DFT results

- InAl3P4 (space group Pmn21), (120) surface: r²SCAN γ$_{surf}$ 0.85 J/m²
- (1 0 $\bar{1}$) Rb$_4$La$_2$BiSbF$_{16}$ surface (space group P1): r²SCAN γ$_{surf}$ 0.42 J/m²
- BiS2 (space group C2/m), (31-2) surface: r²SCAN+rVV10 γ$_{surf}$ 0.45 J/m²
- (0 0 1) Tm$_2$BiO$_2$ surface (space group I4/mmm): r²SCAN γ$_{surf}$ 1.02 J/m²
- (1 0 1) CdIn surface (space group P4/mmm): r²SCAN+rVV10 γ$_{surf}$ 0.56 J/m²
- LiCuF4 (space group I4/mcm), (100) surface: r²SCAN γ$_{surf}$ 0.25 J/m²
- (0 0 1) TbGaF$_4$ surface (space group Cm): r²SCAN (remark: may be polar) γ$_{surf}$ 1.42 J/m²
- Tl2SrTiS4 (space group P21212), (010) surface: r²SCAN+rVV10 γ$_{surf}$ 0.38 J/m²
- (10$\bar{1}$0) Ti$_3$N surface (space group P6$_3$22): r²SCAN γ$_{surf}$ 2.39 J/m²
- (0 1 0) YTaIr$_2$Sb$_2$ surface (space group Pmn2$_1$): r²SCAN γ$_{surf}$ 1.37 J/m²
- (0 1 0) Sc$_5$SbTe$_5$ surface (space group C2/m): r²SCAN+rVV10 γ$_{surf}$ 0.50 J/m²
- (0001) PtTe$_5$ surface (space group P$\bar{3}$m1): r²SCAN+D4 γ$_{surf}$ 0.16 J/m²
- (3 1 0) Na$_3$BeF$_5$ surface (space group I4/mcm): r²SCAN (remark: perhaps lowered by a distortion) γ$_{surf}$ 0.54 J/m²
- (1 0 2) MgBeO$_2$ surface (space group I$\bar{4}$2d): r²SCAN+rVV10 γ$_{surf}$ 1.57 J/m²
- Ca2Cu3Zn8Al6 (space group Cmcm), (111) surface: r²SCAN γ$_{surf}$ 1.21 J/m²
- (11$\bar{2}$1) Te$_3$S surface (space group P3$_1$21): r²SCAN+rVV10 γ$_{surf}$ 0.30 J/m²
- D022-TiGa3 (space group I4/mmm), (101) surface: r²SCAN γ$_{surf}$ 1.39 J/m²
- CuInHfS3 (space group Cmcm), (010) surface: r²SCAN γ$_{surf}$ 0.13 J/m²
- (1 0 0) half-Heusler TiNiGe surface, NSP calculation: r²SCAN γ$_{surf}$ 2.37 J/m²
- (11$\bar{2}$0) MgBeMn$_2$Al$_4$Mo$_3$O$_{16}$ surface (space group P3m1): r²SCAN γ$_{surf}$ 1.65 J/m²
- LiGe2Br5 (space group C2/m), (001) surface: r²SCAN+rVV10 γ$_{surf}$ 0.19 J/m²
- MgCoRhS4 (space group Imma), (001) surface, no spin: r²SCAN γ$_{surf}$ 0.95 J/m²
- (1 2 1) HgGaAlSiAs$_4$ surface (space group I$\bar{4}$): r²SCAN γ$_{surf}$ 0.63 J/m²
- (1 0 1) NaLiGeP$_2$ surface (space group P2/m): r²SCAN (remark: may be polar) γ$_{surf}$ 0.50 J/m²